Relaxed structures from a DFT study of CoH(PF3)4 adsorbed on Si-terminated CoSi2(111) precovered with 6.1 Si per nm²

They can include metastable forms and reference structures, such as a clean host or a free molecule. Learned potentials proposed many of the starting structures, and made any amorphous part.

A slab (Co49F12HP4Si105), relaxed in rev-vdW-DF2 with the first 72 atoms held:
171
Lattice="13.1029 0 0 -6.5515 11.3475 0 0 0 32.5" pbc="T T F"
Si 4.368 0 6
Si 10.919 0 6
Si 1.092 1.891 6
Si 7.643 1.891 6
Si -2.184 3.783 6
Si 4.368 3.783 6
Si 1.092 5.674 6
Si 7.643 5.674 6
Si -2.184 7.565 6
Si 4.368 7.565 6
Si -5.46 9.456 6
Si 1.092 9.456 6
Co 2.184 0 6.772
Co 8.735 0 6.772
Co -1.092 1.891 6.772
Co 5.46 1.891 6.772
Co 2.184 3.783 6.772
Co 8.735 3.783 6.772
Co -1.092 5.674 6.772
Co 5.459 5.674 6.772
Co -4.368 7.565 6.772
Co 2.184 7.565 6.772
Co -1.092 9.456 6.772
Co 5.459 9.456 6.772
Si 0 0 7.544
Si 6.551 0 7.544
Si 3.276 1.891 7.544
Si 9.827 1.891 7.544
Si 0 3.783 7.544
Si 6.551 3.783 7.544
Si -3.276 5.674 7.544
Si 3.276 5.674 7.544
Si 0 7.565 7.544
Si 6.551 7.565 7.544
Si -3.276 9.456 7.544
Si 3.276 9.456 7.544
Si 2.184 0 9.088
Si 8.735 0 9.088
Si -1.092 1.891 9.088
Si 5.46 1.891 9.088
Si 2.184 3.783 9.088
Si 8.735 3.783 9.088
Si -1.092 5.674 9.088
Si 5.459 5.674 9.088
Si -4.368 7.565 9.088
Si 2.184 7.565 9.088
Si -1.092 9.456 9.088
Si 5.459 9.456 9.088
Co 0 0 9.861
Co 6.551 0 9.861
Co 3.276 1.891 9.861
Co 9.827 1.891 9.861
Co 0 3.783 9.861
Co 6.551 3.783 9.861
Co -3.276 5.674 9.861
Co 3.276 5.674 9.861
Co 0 7.565 9.861
Co 6.551 7.565 9.861
Co -3.276 9.456 9.861
Co 3.276 9.456 9.861
Si 4.368 0 10.633
Si 10.919 0 10.633
Si 1.092 1.891 10.633
Si 7.643 1.891 10.633
Si -2.184 3.783 10.633
Si 4.368 3.783 10.633
Si 1.092 5.674 10.633
Si 7.643 5.674 10.633
Si -2.184 7.565 10.633
Si 4.368 7.565 10.633
Si -5.46 9.456 10.633
Si 1.092 9.456 10.633
Si 0.001 0.009 12.173
Si 6.547 -0.001 12.176
Si 3.299 1.881 12.194
Si 9.827 1.909 12.164
Si 0.017 3.789 12.172
Si 6.54 3.792 12.175
Si -3.271 5.7 12.171
Si 3.272 5.678 12.194
Si 0.004 7.555 12.169
Si 6.544 7.575 12.18
Si 3.257 9.446 12.179
Si -3.27 9.456 12.183
Co 1.121 1.894 12.932
Co 7.626 1.898 12.929
Co -2.162 3.825 12.942
Co 7.634 5.68 12.93
Co 1.06 9.445 12.95
Co 7.632 9.472 12.938
Co 4.361 11.332 12.927
Co 4.361 3.788 12.953
Co 1.089 5.677 12.959
Co -2.15 7.58 12.981
Co 4.366 7.567 12.957
Co -2.17 11.333 12.982
Si -1.087 1.891 13.612
Si 8.73 0.008 13.666
Si 5.458 1.903 13.739
Si 2.177 3.782 13.746
Si 8.749 3.793 13.671
Si 5.463 5.67 13.747
Si -4.367 7.57 13.664
Si 2.183 7.571 13.715
Si 5.453 9.454 13.737
Si -4.371 11.346 13.725
Si -1.07 5.695 13.785
Si -1.089 9.468 13.813
Si 7.62 1.961 15.224
Si -2.118 3.844 15.244
Si 7.628 5.652 15.239
Si 7.615 9.421 15.236
Si 1.088 9.482 15.24
Si 4.349 11.304 15.244
Si 4.364 0.015 15.289
Si 1.057 1.892 15.254
Si 4.331 3.802 15.263
Si 1.111 5.69 15.263
Si 4.412 7.538 15.265
Si -2.128 7.587 15.279
Co 8.688 0.05 15.95
Co 11.955 1.894 15.852
Co -4.341 7.543 15.94
Co 8.813 3.791 15.967
Co 2.233 7.589 16.007
Co -4.414 11.345 16.036
Co 5.441 1.935 16.06
Co 2.135 3.787 16.079
Co 5.492 5.643 16.086
Co 5.473 9.44 16.073
Co -1.028 5.707 16.212
Co -1.091 9.465 16.277
Si 3.245 1.887 16.675
Si 9.854 1.872 16.712
Si 3.289 5.67 16.691
Si -3.362 9.484 16.677
Si 13.058 0.019 16.82
Si 6.549 0.121 16.775
Si 9.805 5.668 16.752
Si 0.155 7.609 16.836
Si 6.563 7.553 16.786
Si 3.308 9.47 16.796
Si -0.032 3.691 16.864
Si 6.577 3.77 16.877
Si -1.043 1.807 18.196
Si 8.716 7.547 18.241
Si 2.194 11.078 18.22
Si 8.623 3.657 18.26
Si -1.517 6.224 18.368
Si 0.093 9.621 18.427
Si -2.018 8.651 18.542
Si 9.793 1.698 19.235
Si 9.549 5.561 19.452
H 3.537 4.527 19.741
F 4.463 7.251 19.873
F 3.205 1.674 20.035
F 1.268 6.253 20.044
F 5.491 2.315 20.056
F 6.286 5.739 20.087
F 0.6 4.008 20.434
P 4.931 6.081 20.82
P 4.171 2.599 20.873
P 1.623 5.057 21.019
Co 3.608 4.552 21.24
F 5.537 6.969 21.98
F 4.444 1.599 22.068
F 0.755 5.529 22.256
P 3.743 4.542 23.31
F 5.126 4.217 23.983
F 2.849 3.54 24.127
F 3.402 5.855 24.101

A slab (Co49F12HP4Si105), relaxed in rev-vdW-DF2 with the first 72 atoms held:
171
Lattice="13.1029 0 0 -6.5515 11.3475 0 0 0 32.5" pbc="T T F"
Si 4.368 0 6
Si 10.919 0 6
Si 1.092 1.891 6
Si 7.643 1.891 6
Si -2.184 3.783 6
Si 4.368 3.783 6
Si 1.092 5.674 6
Si 7.643 5.674 6
Si -2.184 7.565 6
Si 4.368 7.565 6
Si -5.46 9.456 6
Si 1.092 9.456 6
Co 2.184 0 6.772
Co 8.735 0 6.772
Co -1.092 1.891 6.772
Co 5.46 1.891 6.772
Co 2.184 3.783 6.772
Co 8.735 3.783 6.772
Co -1.092 5.674 6.772
Co 5.459 5.674 6.772
Co -4.368 7.565 6.772
Co 2.184 7.565 6.772
Co -1.092 9.456 6.772
Co 5.459 9.456 6.772
Si 0 0 7.544
Si 6.551 0 7.544
Si 3.276 1.891 7.544
Si 9.827 1.891 7.544
Si 0 3.783 7.544
Si 6.551 3.783 7.544
Si -3.276 5.674 7.544
Si 3.276 5.674 7.544
Si 0 7.565 7.544
Si 6.551 7.565 7.544
Si -3.276 9.456 7.544
Si 3.276 9.456 7.544
Si 2.184 0 9.088
Si 8.735 0 9.088
Si -1.092 1.891 9.088
Si 5.46 1.891 9.088
Si 2.184 3.783 9.088
Si 8.735 3.783 9.088
Si -1.092 5.674 9.088
Si 5.459 5.674 9.088
Si -4.368 7.565 9.088
Si 2.184 7.565 9.088
Si -1.092 9.456 9.088
Si 5.459 9.456 9.088
Co 0 0 9.861
Co 6.551 0 9.861
Co 3.276 1.891 9.861
Co 9.827 1.891 9.861
Co 0 3.783 9.861
Co 6.551 3.783 9.861
Co -3.276 5.674 9.861
Co 3.276 5.674 9.861
Co 0 7.565 9.861
Co 6.551 7.565 9.861
Co -3.276 9.456 9.861
Co 3.276 9.456 9.861
Si 4.368 0 10.633
Si 10.919 0 10.633
Si 1.092 1.891 10.633
Si 7.643 1.891 10.633
Si -2.184 3.783 10.633
Si 4.368 3.783 10.633
Si 1.092 5.674 10.633
Si 7.643 5.674 10.633
Si -2.184 7.565 10.633
Si 4.368 7.565 10.633
Si -5.46 9.456 10.633
Si 1.092 9.456 10.633
Si 0.001 0.008 12.172
Si 6.546 0 12.176
Si 3.3 1.881 12.194
Si 9.825 1.909 12.164
Si 0.017 3.789 12.171
Si 6.54 3.794 12.175
Si -3.272 5.702 12.171
Si 3.273 5.678 12.194
Si 0.003 7.556 12.169
Si 6.544 7.576 12.18
Si 3.256 9.446 12.179
Si -3.27 9.458 12.184
Co 1.123 1.893 12.93
Co 7.625 1.899 12.931
Co -2.163 3.825 12.94
Co 7.633 5.682 12.931
Co -5.47 9.473 12.939
Co 4.36 11.332 12.926
Co 4.362 3.788 12.953
Co 1.089 5.678 12.958
Co -2.15 7.582 12.981
Co 4.366 7.568 12.957
Co 1.059 9.445 12.95
Co -2.17 11.334 12.986
Si -1.086 1.891 13.604
Si 2.18 -0.001 13.729
Si 8.729 0.008 13.665
Si 5.458 1.903 13.744
Si 2.177 3.782 13.742
Si 8.748 3.795 13.67
Si 5.463 5.671 13.748
Si -4.367 7.571 13.667
Si 2.182 7.572 13.715
Si 5.454 9.454 13.737
Si -1.071 5.696 13.783
Si -1.089 9.469 13.816
Si 7.619 1.965 15.225
Si -2.122 3.847 15.241
Si 7.627 5.656 15.241
Si 7.615 9.423 15.239
Si 1.087 9.483 15.241
Si 4.349 11.303 15.243
Si 4.364 0.018 15.293
Si 1.059 1.891 15.252
Si 4.331 3.801 15.263
Si 1.109 5.692 15.262
Si 4.412 7.54 15.265
Si -2.128 7.589 15.28
Co 11.955 1.894 15.84
Co 8.687 0.052 15.947
Co -4.34 7.545 15.943
Co 8.81 3.797 15.965
Co 2.232 7.591 16.006
Co -4.414 11.346 16.042
Co 5.442 1.937 16.067
Co 2.134 3.787 16.071
Co 5.49 5.645 16.087
Co 5.473 9.441 16.076
Co -1.031 5.709 16.206
Co -1.089 9.466 16.285
Si 3.245 1.891 16.686
Si 9.853 1.875 16.702
Si 3.286 5.67 16.682
Si -3.36 9.485 16.682
Si 13.055 0.023 16.822
Si 6.551 0.123 16.777
Si 9.808 5.67 16.758
Si 0.156 7.606 16.843
Si 6.563 7.554 16.789
Si 3.307 9.474 16.796
Si -0.038 3.693 16.85
Si 6.574 3.774 16.887
Si 12.043 1.817 18.181
Si 8.721 7.548 18.243
Si 2.191 11.085 18.219
Si 8.628 3.671 18.255
Si -1.498 6.214 18.377
Si 0.094 9.623 18.433
Si -2.013 8.644 18.541
Si 9.793 1.708 19.228
Si 9.551 5.567 19.458
H 4.126 4.084 19.78
F 1.301 4.965 19.853
F 4.098 6.972 19.888
F 1.573 2.602 20.03
F 4.698 1.321 20.097
F 6.265 6.055 20.214
F 6.651 2.518 20.721
P 2.001 3.91 20.8
P 4.837 5.994 20.88
P 5.128 2.431 21.133
Co 3.993 4.152 21.272
F 0.889 3.871 21.924
F 5.1 7.029 22.047
F 5.311 1.491 22.393
P 3.85 4.294 23.335
F 3.026 5.478 23.958
F 3.2 3.111 24.138
F 5.163 4.455 24.184
